In3CrF6 (R-3)
functional: r²SCAN+U
5s-projected electron count per In site in the occupied bands: 1.6
centroid of the occupied In 5s PDOS (E_VBM = 0): -2.65 eV
5p-projected electron count per In site in the occupied bands: 0.7
centroid of the occupied In 5p PDOS (E_VBM = 0): -4.03 eV
3d-projected electron count per Cr site in the occupied bands: 3.9
centroid of the occupied Cr 3d PDOS (E_VBM = 0): -3.73 eV

BaRhSiN (P4/nmm)
functional: r2SCAN
2p-projected electron count per N site in the occupied bands: 4.5
occupied N 2p band centre relative to EF: -2.64 eV

Y2Ni2Cu (#15)
functional: r2SCAN
4d-projected electron count per Y site in the occupied bands: 2.2
occupied Y 4d band centre relative to EF: -2.28 eV
3d-projected electron count per Ni site in the occupied bands: 8.9
occupied Ni 3d band centre relative to EF: -1.91 eV
3d-projected electron count per Cu site in the occupied bands: 9.7
occupied Cu 3d band centre relative to EF: -3.11 eV

RbKZn2BiAs (#156)
functional: r²SCAN+rVV10
6s-projected electron count per Bi site in the occupied bands: 1.8
occupied Bi 6s band centre relative to EF: -11.05 eV
6p-projected electron count per Bi site in the occupied bands: 4.6
occupied Bi 6p band centre relative to EF: -2.23 eV
4s-projected electron count per As site in the occupied bands: 1.8
occupied As 4s band centre relative to EF: -10.79 eV